| compound | space group | theory | remark | excess enthalpy over a mechanical mixture of Cmcm LiH2OCl and Cmcm NaH2OCl [meV atom⁻¹] |
|---|---|---|---|---|
| ordered Na0.5Li0.5H2OCl | Cmcm | PBE | doubtful: the cell and its end members may not have kept one structure | 4.324 |